At the r2SCAN+rVV10 level, a free-standing Hf0.5Zr0.5O2 slab (parent phase: polar orthorhombic Pca21, orientation: (111), cation layers: 6) (polar axis c, Hf and Zr in alternate planes, with 1 × (OH⁻ added on the positive face and H⁺ added on the negative face), doped with 1 Ge for Hf per 45 Å² cell, dopants in the outermost cation layer at the polarization's positive face) (remark: this method missed its lab check) shows a Ge segregation energy relative to the film centre, negative when favourable of -0.747 eV per Ge.